First-principles data

Compound  Method  Result
Σ19(331) Rh grain boundary with H at interstitial site 2 and Cl at the loose substitutional site  PET-MAD (a learned potential, grain ang: 16, relaxed ang: 12)  grain boundary segregation energy per defect -1.14 eV; excess free volume 1.34 Å
interstitial S in the amorphous film of an a-Ti₀.₅₀(Si,Ge)0.50/Si₀.₅Ge₀.₅ contact (site 3, 3 Ti, 1 Ge and 3 Si neighbors, sample 10)  a tunnelling model on HSE06 (VASP, unrelaxed)  log₁₀ of the contact resistance-area product in Ω·cm² -9.08
oxygen on Sc(0001) at -2% strain  r²SCAN (VASP)  E_ads(O) at 1/4 ML -6.63 eV; adsorbate-induced work function change at 1/4 ML 0.015 eV
Ru (112̄4) grain boundary with C at interstitial site 1  PET-MAD (a learned potential)  grain boundary segregation energy per defect -1.29 eV; excess free volume 0.443 Å
Tl hopping along S(for O)-Si⁴⁺-O at a Si(110)/SiO2 interface, model A (around 17: Si-O-Si 135° and 117°) at -1.2% strain  PET-MAD (a learned potential)  form. energy w.r.t. the atom in c-Si 3.85 eV; reaction energy ΔE for the diffusion step 0.884 eV
Σ9(221) grain boundary in Cu with its roomy atom taken out, in a 3-fold cell  PET-MAD (a learned potential)  grain boundary segregation energy per defect -0.592 eV; grain boundary energy 1.04 J/m2; excess free volume 0.295 Å
O/Pd(1 ML)/Au(111) (3 L O₂ dosed at 350 K)  kinetic Monte Carlo on r²SCAN (VASP)  oxygen surface coverage 0.063 ML
oxygen on Nb(110)  BEEF-vdW (Quantum ESPRESSO)  E_ads(O) at 1/4 ML -4.78 eV; differential O adsorption energy from 1/4 to 1/2 ML -4.53 eV; differential O adsorption energy from 1/2 to 1 ML -3.74 eV; adsorbate-induced work function change at 1/4 ML -0.02 eV
B_Ge in the amorphous layer of the a-Ti₀.₃₃(Si,Ge)0.67/Si₀.₅Ge₀.₅ contact (sample 2, site 1, neighbors: 1 Ti + 4 Ge)  r²SCAN (VASP, relaxed)  bulk-to-site segregation energy 0.219 eV; electron barrier height shift 0.124 eV; dopant-induced volume change -9.99 Å³
Sb for Si in plane 2 (site 4, with 3 Ti and 3 Si as neighbours) at a contact of amorphous Ti0.50Si0.50 on Si, sample 14  a tunnelling model on HSE06+SOC  log₁₀ of the contact resistance-area product in Ω·cm² -9.24
Sb substituting for Si in atomic layer 1 of the interface between amorphous Ni₀.₅₀Si₀.₅₀ and Si (site 1, coordinated by 1 Ni and 3 Si, sample 4)  r2SCAN meta-GGA  dopant-induced volume change 8.12 Å³; energy left over after taking out the dopant atom 0.00070 eV; abs(ΔV) remaining after removal of the dopant 0.32 Å³
Cu Σ13(510) GB + S_i (site 1) + 2 Cu vacancies (loose site, tight site)  r²SCAN (our DFT code, on a learned potential's structure)  grain boundary specific resistivity 0.5138 fΩ m²
insertion of P(NH₂) into the H₃Si–SiH₃ bond  ωB97M-V (Psi4)  ΔE‡_ins 6.84 kJ mol⁻¹; energy of reaction -215.37 kJ mol⁻¹; attacker singlet/triplet gap 4.38 kJ mol⁻¹
atomic oxygen on the Zr monolayer supported on Sc(0001)  PET-MAD (a learned potential)  E_ads(O) at 1/4 ML -7.19 eV; differential O adsorption energy from 1/4 to 1/2 ML -6.88 eV; differential O adsorption energy from 1/2 to 1 ML -6.73 eV; frequency of the oxygen vibration normal to the surface at 1/4 ML coverage 437 1/cm
Si hopping along O-Si⁴⁺-O in amorphous SiO2, model E (around 32: Si-O-Si 120° and 133°)  PET-MAD (a learned potential)  reaction energy ΔE for the diffusion step 0.591 eV; migration energy barrier 1.27 eV
insertion of GaH into the H₃Si–SnH₃ bond  HSE06 (PySCF)  ΔE‡_ins 29.33 kJ mol⁻¹; energy of reaction -99.44 kJ mol⁻¹; attacker singlet/triplet gap 198.08 kJ mol⁻¹